Simulation summary

| Compound | Space group | System | Functional | Remark | Vacancy-induced change in total magnetic moment [μB] |
|---|---|---|---|---|---|
| MgV2O4 | No. 88 | neutral Vac_{V} | r2SCAN+U | - | 1 |
| HfRh6Al5 | Cmmm | neutral Hf vacancy | DFT-r2SCAN | - | 0.00 |
| Sc2Zr5O13 | No. 146 | neutral V_{O} | DFT-r2SCAN | - | 0.00 |
| Dy2Ta3Ge4 | No. 62 | neutral V_{Ta} | DFT-r2SCAN | 4f moments left out | 0.00 |
| Y2FeCrO6 | No. 14 | neutral V_{O} | r2SCAN+U | - | -2 |
| CaSnSe2 | No. 166 | neutral V_{Sn} | DFT-r2SCAN | - | 0.00 |
| CuAu-I Ga0.5Al0.5As | - | neutral V_{Ga} | r2SCAN+rVV10 | - | 2.59 |
| SrCa2Ag | No. 63 | neutral V_{Sr} | DFT-r2SCAN | - | -3.07 |
| Fe2Ir | No. 63 | neutral V_{Ir} | DFT-r2SCAN | - | -1.36 |
| Hg2CdSeS2 | No. 36 | neutral V_{Se} | r2SCAN+rVV10 | - | 0.00 |
| MoSi2-type FeAl2 | I4/mmm | neutral Fe vacancy | DFT-r2SCAN | - | 1.05 |
| Sr2ScCrAsO3 | No. 129 | neutral V_{O} | DFT-r2SCAN | - | 0.11 |
| LaBiO3 | No. 161 | neutral V_{O} | DFT-r2SCAN | - | 0.00 |
| AgIn5Te8 | P-42m | neutral Te vacancy | r2SCAN+rVV10 | - | 0.00 |
| CrSO4·3H2O | No. 9 | neutral V_{O} | r2SCAN+U | - | 0.00 |
| RbCuPdSe5 | No. 11 | neutral V_{Se} | DFT-r2SCAN | - | 0.00 |
| ordered Mg0.25Zn0.75O | No. 8 | neutral V_{O} | DFT-HSE06 | - | 0.00 |
| Ba3Zn5In2O11 | No. 216 | neutral V_{Zn} | DFT-r2SCAN | - | 2 |
| Cu3InO6 | Cmmm | neutral O vacancy | DFT-r2SCAN | - | 0.00 |
| InTi7N8 | No. 225 | neutral V_{N} | DFT-r2SCAN | - | 0.00 |
| Tm3Ru2Cd | No. 123 | neutral V_{Tm} | DFT-r2SCAN | 4f moments left out | 0.00 |
| La6Ir3Pt | No. 11 | neutral V_{Ir} | DFT-r2SCAN | - | 0.00 |
| LiGeSbTe3 | P1 | neutral Te vacancy | r2SCAN+rVV10 | - | 0.00 |
| ScTi2N2 | No. 12 | neutral V_{N} | DFT-r2SCAN | - | 0.00 |